Re in P6$_{3}$/mmc, Mn at a substitutional site / r2SCAN meta-GGA (remark: not checked against measurements) / solution energy (against bulk Mn): 0.36 eV
WSi$_{2}$ in I4/mmm, Sb substitutional on W, Δμ$_{i}$ ≤ 0 and vacancy E$_{f}$ ≥ 0 as the only bounds on the rich limits, no limits from other compounds / RPBE on r²SCAN geometries (remark: not checked against measurements; may not be converged with the cell's size) / solution energy (W-rich, Sb from bulk Sb): 6.67 eV / solution energy (Si-rich, Sb from bulk Sb): 5.76 eV
Ru$_{2}$Al$_{3}$ in I4/mmm, Mo substitutional on Ru, Δμ$_{i}$ ≤ 0 and vacancy E$_{f}$ ≥ 0 as the only bounds on the rich limits, no limits from other compounds / r2SCAN meta-GGA (remark: not checked against measurements) / solution energy (Ru-rich, Mo from bulk Mo): 2.06 eV / solution energy (Al-rich, Mo from bulk Mo): 0.15 eV
CuAl$_{2}$ in I4/mcm, Y substitutional on Al, Δμ$_{i}$ ≤ 0 and vacancy E$_{f}$ ≥ 0 as the only bounds on the rich limits, no limits from other compounds / r2SCAN meta-GGA (remark: not checked against measurements) / solution energy (Cu-rich, Y from bulk Y): -0.87 eV / solution energy (Al-rich, Y from bulk Y): -0.63 eV
WN in Pm-3m, interstitial C, most stable site, C next to 6 W, C taken from CH4 with release of H2 / RPBE on rescaled r²SCAN geometries (remark: not checked against measurements) / solution energy (without zero-point energy): 1.72 eV / solution energy (with zero-point energy from r2SCAN): 1.19 eV
IrO2 in P42/mnm, interstitial Cl, most stable site, Cl taken from Cl2 gas / RPBE on rescaled r²SCAN geometries (remark: not checked against measurements) / solution energy (without zero-point energy): 6.20 eV / solution energy (with zero-point energy from r2SCAN): 6.25 eV
NbB2 in P6/mmm, interstitial Ni / optB86b-vdW on r²SCAN geometries (remark: not checked against measurements; it pushes an atom of B off its site) / solution energy (against bulk Ni): 4.54 eV
NiSi2 in Fm-3m, Li on Ni's site, rich limits set by the pure elements or spontaneous vacancies, ignoring other compounds / r2SCAN meta-GGA (remark: not checked against measurements) / solution energy (Ni-rich, Li from bulk Li): 2.07 eV / solution energy (Si-rich, Li from bulk Li): 1.73 eV
an extra Rh atom in amorphous Hf2Si2O5N2, charge +1, Fermi level at mid-gap, mean over cells' lowest sites / DD-PBE0 on r²SCAN geometries (remark: not checked against measurements; a learned potential made the glass) / solution energy (against a free Rh atom): -2.82 eV
TaN in P-62m, vanadium substitutional on Ta, lowest-energy inequivalent site, rich limits bounded by the elemental phases or spontaneous vacancy formation, competing compounds not considered / r2SCAN meta-GGA (remark: not checked against measurements; may not be converged with the cell's size) / solution energy (Ta-rich, V from bulk V): 0.43 eV / solution energy (N-rich, V from bulk V): -2.27 eV
amorphous ZrSiO4, one Ne atom, at one cell's lowest site, centred 2.81 Å from the nearest atom of the undisturbed glass, closest contact Ne to O 2.83 Å / PBE0-D3(BJ) on r²SCAN+rVV10 geometries (remark: not checked against measurements; a learned potential made the glass) / solution energy (from the free gas, negative if bound): -0.07 eV
NbSi$_{2}$ in P6$_{2}$22, H bound to the Si vacancy, H adjacent to 1 Si and 1 Nb, including the cost of creating the Si vacancy, relative to gas-phase H$_{2}$ and pure silicon / r²SCAN+rVV10 on rescaled r²SCAN geometries (remark: not checked against measurements) / solution energy (without zero-point energy): 2.42 eV / solution energy (with zero-point energy from r2SCAN): 2.47 eV
Ti2AlN in P63/mmc, Fe on Al's site / RPBE on r²SCAN geometries (remark: not checked against measurements) / solution energy (against bulk Fe and bulk Al): 1.21 eV
ScAl in Pm-3m, B bound to the Al vacancy, B adjacent to 8 Sc and 6 Al, including the cost of creating the vacancy, alpha-rhombohedral boron as B source, elemental reservoir for the removed Al / r²SCAN+rVV10 on rescaled r²SCAN geometries (remark: not checked against measurements) / solution energy (without zero-point energy): 1.72 eV
amorphous La$_{2}$Si$_{2}$O$_{7}$ network, one triplet O2 molecule, lowest-energy site in one cell, centered 2.35 Å from the nearest atom of the pristine glass, shortest O–O contact 2.45 Å / rev-vdW-DF2 on r²SCAN+rVV10 geometries (remark: not checked against measurements; a learned potential made the glass; the search can miss sites where the gas takes an electron or reacts) / solution energy (from the free gas, negative if bound): 0.47 eV
MoSi$_{2}$ in I4/mmm, Zr substitutional on Si, Δμ$_{i}$ ≤ 0 and vacancy E$_{f}$ ≥ 0 as the only bounds on the rich limits, no limits from other compounds / PBEsol on r²SCAN geometries (remark: not checked against measurements; may not be converged with the cell's size) / solution energy (Mo-rich, Zr from bulk Zr): 1.30 eV / solution energy (Si-rich, Zr from bulk Zr): 2.20 eV
Ni$_{3}$Si in Pm-3m, Nb substitutional on Si / PBEsol on r²SCAN geometries (remark: not checked against measurements) / solution energy (against bulk Nb and bulk Si): 1.20 eV
Ni$_{2}$Si in Pnma, Mo substitutional on Si / optB86b-vdW on r²SCAN geometries (remark: not checked against measurements) / solution energy (against bulk Mo and bulk Si): 2.73 eV
additional titanium atom in the amorphous W$_{39}$Si$_{23}$N$_{38}$ matrix, relaxed from the largest voids, site-averaged / PBEsol on r²SCAN geometries (remark: not checked against measurements; a learned potential made the glass; an estimate, as the glass settled further at some sites; the glass settled further at some sites) / solution energy (against bulk Ti): -2.04 eV
an extra Ni atom in silicon-rich hydrogenated amorphous silicon nitride (SiN:H) with 13% H, charge +2, Fermi level at mid-gap, mean over cells' lowest sites / r2SCAN meta-GGA (remark: not checked against measurements; the glass is a bond-switching model; the glass settled further in some cells) / solution energy (against bulk Ni): 3.11 eV / solution energy (against a free Ni atom): -1.48 eV
HfN in Fm-3m, Ar bound to the N vacancy, Ar with 6 Hf and 12 N neighbors, including vacancy formation, chemical potentials from gaseous Ar and pure N / r²SCAN+rVV10 on rescaled r²SCAN geometries (remark: not checked against measurements) / solution energy (without zero-point energy): 13.34 eV / solution energy (with zero-point energy from r2SCAN): 13.38 eV
Mo$_{3}$Al in Pm-3n, Sb substitutional on Al / PBEsol on r²SCAN geometries (remark: not checked against measurements) / solution energy (against bulk Sb and bulk Al): 1.05 eV
Ta2C in P-3m1, Pd on C's site / optB86b-vdW on r²SCAN geometries (remark: not checked against measurements) / solution energy (against bulk Pd and diamond): 6.76 eV
TiTaN$_{2}$ in I4$_{1}$/amd, Be substitutional on Ta, ordered alloy / PBEsol on r²SCAN geometries (remark: not checked against measurements) / solution energy (against bulk Be and bulk Ta): 1.05 eV
Nb$_{2}$N in P-31m, Cr substitutional on Nb, Δμ$_{i}$ ≤ 0 and vacancy E$_{f}$ ≥ 0 as the only bounds on the rich limits, no limits from other compounds / r2SCAN meta-GGA (remark: not checked against measurements) / solution energy (Nb-rich, Cr from bulk Cr): 1.48 eV / solution energy (N-rich, Cr from bulk Cr): -0.10 eV
additional molybdenum atom in the amorphous La$_{2}$Si$_{2}$O$_{7}$ matrix, defect charge +3, E$_{F}$ at mid-gap, mean over cells (lowest-energy site in each) / HSE06 on r²SCAN geometries (remark: not checked against measurements; a learned potential made the glass) / solution energy (against a free Mo atom): -5.03 eV
TiSi$_{2}$ in Cmcm, vanadium substitutional on Ti / optB86b-vdW on r²SCAN geometries (remark: not checked against measurements) / solution energy (against bulk V and bulk Ti): 0.94 eV
Ni-atom interstitial in amorphous SiCN:H film material with hydrogen concentration of 39 at.%, q = 0, average of the lowest-energy sites of the cells / r2SCAN meta-GGA (remark: not checked against measurements; the glass is a bond-switching model) / solution energy (against bulk Ni): 1.31 eV
an extra Ir atom in amorphous La2Hf2O7, charge 0, mean over cells' lowest sites / r²SCAN+rVV10 on r²SCAN geometries (remark: not checked against measurements; a learned potential made the glass) / solution energy (against bulk Ir): 3.02 eV / solution energy (against a free Ir atom): -4.56 eV
Al$_{3}$Sc in Pm-3m, K substitutional on Al / optB86b-vdW on r²SCAN geometries (remark: not checked against measurements) / solution energy (against bulk K and bulk Al): 3.93 eV
MoP in P-6m2, Cl bound to the P vacancy, Cl coordinated by 6 Mo and 2 P, vacancy formation energy included, Cl referenced to Cl$_{2}$ gas and removed P to elemental P / PBEsol on rescaled r²SCAN geometries (remark: not checked against measurements) / solution energy (without zero-point energy): 3.06 eV / solution energy (with zero-point energy from r2SCAN): 3.09 eV
amorphous Al$_{2}$SiO$_{5}$ network, one Ne atom, lowest-energy site in one cell, centered 2.54 Å from the nearest atom of the pristine glass, shortest contact Ne–O 2.61 Å / r²SCAN on r²SCAN+rVV10 geometries (remark: not checked against measurements; a learned potential made the glass) / solution energy (from the free gas, negative if bound): 0.15 eV